DFT results

The (10-10) surface of Rb2Mo3O9(SeO3) in P63 (ending in half a plane of O over half a plane of O and O) was studied in r2SCAN meta-GGA, where its outer atoms move out from slab middle (O) equals -0.39 Å.
Within r2SCAN meta-GGA, the TbOCl(001) surface in No. 129 (outermost layer Cl, subsurface Tb, from the bulk band edges) (remark: 4f levels left out) is found to have an ionization energy of 7.7 eV.
The point defect K_Er in KErO₂ in No. 166 (growth conditions giving the lowest defect formation energy) was studied in r2SCAN with HSE06 band edges (remark: further charges may be stable), where its formation energy with Fermi level in mid gap equals -0.32 eV.
The point defect Si_Al in CaAlO(BO₃) in No. 37 was studied in r2SCAN with HSE06 band edges, where its unpaired electrons (charge +1) equals 0.00, its unpaired electrons (charge 0) equals 1 and its unpaired electrons (charge -1) equals 0.00.
Within r2SCAN meta-GGA, the Zr₈Co₂IrCu(001) surface in No. 21 (outermost layer a half-occupied layer of Zr, subsurface Zr) is found to have a mean surface energy of 1.86 J/m² and a mean tensile surface stress averaged over directions of 1.6 N/m.
The point defect Ta_U in K₂UO₄ in No. 139 was studied in r2SCAN with HSE06 band edges, where its zero phonon line (electron capture at charge 0) equals 2.37 eV, its relaxation energy (electron capture at charge 0) equals 1.03 eV, its mean phonon energy (electron capture at charge 0) equals 48 meV, its lower bound on the Huang Rhys factor (electron capture at charge 0) equals 21.6, its classical barrier to nonradiative capture (electron capture at charge 0) equals 0.44 eV and its emission peak if radiative (electron capture at charge 0) equals 1.34 eV.
the AgCuAl₂Te₄(101) surface in No. 82 (outermost layer Cu, subsurface Te, from the bulk band edges) was studied in r2SCAN+rVV10, where its ionization energy equals 5.1 eV.
The (10-1) surface of LaAl3O6 in C2/c (ending in Al over 2 O) was studied in r2SCAN meta-GGA, where its filled surface states above valence top equals 0.23 eV and its tensile surface stress averaged over directions equals 1.7 N/m.
Within r2SCAN meta-GGA, the Ba₃WO₆(01-12) surface in No. 148 (outermost layer Ba, subsurface BaO₂) is found to have a surface energy of 0.7 J/m2.
Within r2SCAN meta-GGA, the Si_As-Si_B associate in cubic BAs in No. 216 is found to have a lowest energy found relative to the nearest pair (charge 0, 3.97 Å apart) of 0.30 eV.
Within r2SCAN with HSE06 band edges, interstitial vanadium in sulvanite-type Cu₃VSe₄ (remark: further charges may be stable) is found to have an emission width at 300 K (electron capture at charge +2) of 0.21 eV.
Within r2SCAN with HSE06 band edges, the point defect N_O in spinel ZnSc₂O₄ is found to have an emission width at 300 K (electron capture at charge 0) of 0.68 eV.
Within r2SCAN with HSE06 band edges, the point defect Hᵢ in CaAgP in No. 189 (growth conditions giving the lowest defect formation energy) is found to have a formation energy with Fermi level in mid gap of 1.76 eV.
Within r2SCAN with HSE06 band edges, N on O's site in PrInO3 in Pnma (site 8d at 0.2 0.56 0.69) (remark: further charges may be stable) is found to have a unpaired electrons (charge +3) of 2, a unpaired electrons (charge +2) of 1, a unpaired electrons (charge 0) of 1 and a unpaired electrons (charge -1) of 0.00.
The point defect V_Te in SbAs₃Te₆ in No. 11 (crystallographic site 2e, x/a = 0.57, y/b = 0.25, z/c = 0.9) was studied in r2SCAN+rVV10 with HSE06 band edges (remark: further charges may be stable), where its transition level above valence band (+2/0) equals 0.47 eV and its transition level below conduction band (+2/0) equals 0.19 eV.
Within r2SCAN meta-GGA, the half-Heusler HfRhSb(110) surface (outermost layer HfRhSb, subsurface HfRhSb) is found to have a filled surface states above valence top of 0.18 eV, an empty surface states below conduction bottom of 0.80 eV and a tensile surface stress averaged over directions of 1.7 N/m.
Within HSE06 hybrid DFT, the point defect Sb_Sn in Mg₂SnSiP₄ in No. 82 is found to have a transition level above valence band (+1/0) of 1.82 eV, a transition level below conduction band (+1/0) of 0.53 eV, a transition level above valence band (0/-1) of 2.14 eV and a transition level below conduction band (0/-1) of 0.20 eV.
Within HSE06 hybrid DFT, a random solid solution of Sc₀.₆₅In₀.₃₅TaO₄ in No. 13 is found to have a theoretical band gap of 5.6 eV.
Within PBE0, Al on Zn's site next to interstitial F in InGaZnO4 in P2/m (an ordered alloy) (remark: the host may rearrange around Al_Zn–F_i(+1); F_i can rearrange into a lower defect) is found to have a binding energy (positive if they attract) (Al_Zn(+1) + F_i(0) → Al_Zn–F_i(+1)) of 0.34 eV.
Within HSE06 hybrid DFT, the In_Sn-V_O associate in romarchite (SnO) (remark: shallow levels aren't counted) is found to have a highest stable charge of 1 e and a lowest stable charge of -1 e.
The (001) surface of BaSiO3 in P212121 (ending in O over Ba, from the bulk band edges) was studied in HSE06 hybrid DFT, where its ionization energy equals 6.3 eV.
The point defect Hᵢ in Mg₃ZnO₄ in No. 65 was studied in r2SCAN with HSE06 band edges, where its transition level above valence band (+1/-1) equals 4.45 eV and its transition level below conduction band (+1/-1) equals 0.84 eV.
Within r2SCAN+U, the CoSn₂O₅(100) surface in No. 63 (outermost layer CoSn₂O₅, subsurface CoSn₂O₅) is found to have an outer atoms move out from slab middle (Co) of -0.12 Å and an outer atoms move out from slab middle (Sn) of -0.07 Å.
The point defect Sn_Mg in Mg₂SnSiAs₄ in No. 82 (Wyckoff site 2a, x = 0, y = 0, z = 0) was studied in r2SCAN+rVV10 with HSE06 band edges, where its zero phonon line (hole capture at charge +1) equals 1.20 eV, its relaxation energy (hole capture at charge +1) equals 0.20 eV, its mean phonon energy (hole capture at charge +1) equals 24 meV, its lower bound on the Huang Rhys factor (hole capture at charge +1) equals 8.2, its classical barrier to nonradiative capture (hole capture at charge +1) equals 1.27 eV and its emission peak if radiative (hole capture at charge +1) equals 1.01 eV.